Calculations on orthorhombic LaYCuO<sub>4</sub> in No. 39 (-1.2% (010) biaxial strain) with MACE-MPA-0 (machine-learned potential) yield an energy relative to the unstrained cell of 2.732 meV/atom and a mean in-plane stress, positive in tension of -2.767 GPa. Calculations on orthorhombic In<sub>2</sub>GaP<sub>3</sub> in No. 44 (under +4.5% shear between [010] and [001]) with r2SCAN meta-GGA yield an energy relative to the unstrained cell of 7.963 meV/atom and a shear stress of 2.380 GPa. With PBE+D3(BJ), we obtain for tetragonal PbO ((001) plane strained biaxially by -1.5%, remaining dimensions unchanged) an energy relative to the unstrained cell of 4.088 meV/atom and a mean in-plane stress, positive in tension of -2.134 GPa. With DFT (PBE), we obtain for Ag3BO3 in R-3c (+1.5% biaxial strain in the (0001) plane, other dimensions held) an energy relative to the unstrained cell of 3.745 meV/atom and a mean in-plane stress, positive in tension of 2.996 GPa. With DFT (PBE), we obtain for orthorhombic Pb<sub>3</sub>Zr<sub>2</sub>TiO<sub>9</sub> in No. 38 (-0.5% (001) biaxial strain) an energy relative to the unstrained cell of 0.647 meV/atom and a mean in-plane stress, positive in tension of -1.312 GPa. Calculations on orthorhombic ordered Sn<sub>0.5</sub>Ge<sub>0.125</sub>Si<sub>0.375</sub> in No. 25 (+2.4% (010) biaxial strain) with r2SCAN meta-GGA yield an energy relative to the unstrained cell of 12.26 meV/atom and a mean in-plane stress, positive in tension of 2.871 GPa. With PET-OMat-S (machine-learned potential), we obtain for tetragonal Ag<sub>2</sub>Li<sub>4</sub>BiSb in No. 129 (under uniaxial strain of +1% in the [100] direction) an energy relative to the unstrained cell of 0.279 meV/atom and a uniaxial stress, positive in tension of 0.475 GPa. With ADP (force field), we obtain for hcp Cu (+2.4% (11-20) biaxial strain) an energy relative to the unstrained cell of 8.182 meV/atom and a mean in-plane stress, positive in tension of 4.619 GPa. With DFT (PBEsol), we obtain for trigonal MgCdZn<sub>2</sub>S<sub>4</sub> in No. 156 (+1% (0001) biaxial strain) an energy relative to the unstrained cell of 1.291 meV/atom and a mean in-plane stress, positive in tension of 1.111 GPa. With PET-OMat-S+D3(BJ) (machine-learned potential), we obtain for orthorhombic Ca2O6SSe in Pmn21 (+2.4% biaxial strain in the (001) plane) an energy relative to the unstrained cell of 2.984 meV/atom and a mean in-plane stress, positive in tension of 1.401 GPa. With EAM (force field), we obtain for hexagonal CuFe in No. 187 (-2% (10-10) biaxial strain) an energy relative to the unstrained cell of 5.560 meV/atom and a mean in-plane stress, positive in tension of -3.839 GPa. With Stillinger-Weber (force field), we obtain for cubic ordered CdSe<sub>0.75</sub>S<sub>0.25</sub> in No. 215 (-0.5% (001) biaxial strain) an energy relative to the unstrained cell of 0.422 meV/atom and a mean in-plane stress, positive in tension of -0.500 GPa. Calculations on orthorhombic AgAu<sub>2</sub> in No. 63 (+0.5% (001) biaxial strain) with PET-MAD-S 1.6 (machine-learned potential) yield an energy relative to the unstrained cell of 0.238 meV/atom and a mean in-plane stress, positive in tension of 0.418 GPa. Calculations on Heusler LiAg<sub>2</sub>In (under uniaxial strain of +1% in the [111] direction) with CHGNet 0.3.0 (machine-learned potential) yield an energy relative to the unstrained cell of 0.098 meV/atom and a uniaxial stress, positive in tension of 0.209 GPa. With DFT (PBEsol), we obtain for a two-dimensional crystal of MoW<sub>3</sub>Se<sub>6</sub>Te<sub>2</sub> (uniaxial strain ε<sub>yy</sub> = +1%, y in-plane and ⊥ shortest lattice vector) an energy relative to the unstrained cell of 0.950 meV/atom and a uniaxial stress, positive in tension of 1.106 N/m. With SevenNet-0 (machine-learned potential), we obtain for orthorhombic ordered Si<sub>0.5</sub>Ge<sub>0.5</sub> in No. 44 (+1% (001) biaxial strain) an energy relative to the unstrained cell of 1.697 meV/atom and a mean in-plane stress, positive in tension of 1.236 GPa. Calculations on tetragonal NaAlTe<sub>2</sub> in No. 140 ((001) plane strained biaxially by -1.5%, remaining dimensions unchanged) with DFT (PBEsol) yield an energy relative to the unstrained cell of 2.844 meV/atom and a mean in-plane stress, positive in tension of -0.947 GPa. Calculations on monoclinic Nb<sub>3</sub>AsP<sub>2</sub> in No. 5 (+1.6% (001) biaxial strain) with DFT (PBEsol) yield an energy relative to the unstrained cell of 10.48 meV/atom and a mean in-plane stress, positive in tension of 6.586 GPa. With MEAM (force field), we obtain for rhombohedral Co<sub>2</sub>Ni<sub>2</sub>Al<sub>3</sub> in No. 166 (+1.2% (0001) biaxial strain) an energy relative to the unstrained cell of 1.727 meV/atom and a mean in-plane stress, positive in tension of 1.725 GPa. With DFT (PBEsol), we obtain for rhombohedral GaAlAsSb in No. 160 (-1% (10-10) biaxial strain) an energy relative to the unstrained cell of 2.139 meV/atom and a mean in-plane stress, positive in tension of -1.275 GPa. With revTPSS, we obtain for rhombohedral GaInAsSb in No. 160 (uniaxial strain ∥ [0001]: +4.5%, transverse dimensions constant) an energy relative to the unstrained cell of 16.57 meV/atom and a uniaxial stress, positive in tension of 4.148 GPa. With DFT (PBEsol), we obtain for orthorhombic ZnGaAlO<sub>4</sub> in No. 74 (+1% (001) biaxial strain) an energy relative to the unstrained cell of 1.416 meV/atom and a mean in-plane stress, positive in tension of 2.459 GPa. Calculations on monoclinic ordered NiGe<sub>0.125</sub>Si<sub>0.875</sub> in No. 6 (under uniaxial strain of +3% in the [100] direction) with GFN1-xTB (tight binding) (remark: doubtful: it relaxed to a cell whose proportions differ from the given one's by over 8%) yield an energy relative to the unstrained cell of 1.921 meV/atom and a uniaxial stress, positive in tension of 1.963 GPa. With optB88-vdW, we obtain for InGaSeTe in P-3m1 (+1% biaxial strain in the (0001) plane) an energy relative to the unstrained cell of 1.449 meV/atom and a mean in-plane stress, positive in tension of 0.648 GPa. Calculations on trigonal Mg<sub>2</sub>ZnO<sub>3</sub> in No. 164 (under uniaxial strain of +2% in the [0001] direction) with rigid-ion Morse (force field) yield an energy relative to the unstrained cell of 3.222 meV/atom and a uniaxial stress, positive in tension of 5.567 GPa. With rigid-ion Morse (force field), we obtain for MgZnSi2O6 in Cm (+2% uniaxial strain along [010], other dimensions held) an energy relative to the unstrained cell of 4.355 meV/atom and a uniaxial stress, positive in tension of 6.792 GPa. With MACE-MPA-0 (machine-learned potential), we obtain for layered perovskite K<sub>2</sub>La<sub>2</sub>Ti<sub>3</sub>O<sub>10</sub> (+0.8% (110) biaxial strain) an energy relative to the unstrained cell of 1.009 meV/atom and a mean in-plane stress, positive in tension of 1.457 GPa. Calculations on orthorhombic Cd<sub>2</sub>Hg<sub>3</sub>Se<sub>2</sub>Te<sub>3</sub> in No. 44 ((001) plane strained biaxially by +3%, remaining dimensions unchanged) with Stillinger-Weber (force field) yield an energy relative to the unstrained cell of 17.03 meV/atom and a mean in-plane stress, positive in tension of 2.751 GPa. Calculations on tetragonal rutile SnO<sub>2</sub> (-2% (001) biaxial strain) with DFT (PBE) yield an energy relative to the unstrained cell of 9.101 meV/atom and a mean in-plane stress, positive in tension of -5.636 GPa. Calculations on orthorhombic Cd<sub>3</sub>ZnTe<sub>2</sub>Se<sub>2</sub> in No. 35 (under uniaxial strain of -0.75% in the [010] direction) with PET-OMAD-S (machine-learned potential) yield an energy relative to the unstrained cell of 0.248 meV/atom and a uniaxial stress, positive in tension of -0.358 GPa. With DFT (PBEsol), we obtain for Y6ScAlN8 in C2/m (-0.5% biaxial strain in the (001) plane) an energy relative to the unstrained cell of 0.860 meV/atom and a mean in-plane stress, positive in tension of -1.963 GPa. With SevenNet-0 (machine-learned potential), we obtain for a two-dimensional crystal of SnSe (in-plane ε<sub>xx</sub> = ε<sub>yy</sub> = +1.2%) an energy relative to the unstrained cell of 1.750 meV/atom and a mean in-plane stress, positive in tension of 0.474 N/m.